Simulation summary

A free-standing 1.12 nm thick (110) film of wolfram (W) in Im-3m (5 atomic layers, with 7 O atoms/nm² adsorbed in an ordered layer on the top face, 300 K, current along [1-1-1]) was studied in r²SCAN (remark: not checked against measurements), where its ballistic conductance per width G/W at -0.2 eV relative to the Fermi level equals 10.6 G₀/nm, its ballistic conductance per width G/W at -0.1 eV relative to the Fermi level equals 11.0 G₀/nm, its ballistic conductance per width G/W at +0.1 eV relative to the Fermi level equals 12.3 G₀/nm and its ballistic conductance per width G/W at +0.2 eV relative to the Fermi level equals 12.7 G₀/nm.